Simulation summary

WC gives tetragonal AlAuK2I6 [P4/mmm, tetragonal] (remark: doubtful: it includes the strain energy of another functional's geometry) a formation energy of -0.93 eV/atom.